DFT results

r2SCAN+SOC gives monoclinic Ag7AuGa2Sb [Cm, no. 8] a N(E) within ~0.4 eV of EF of 0.294 states/eV per atom.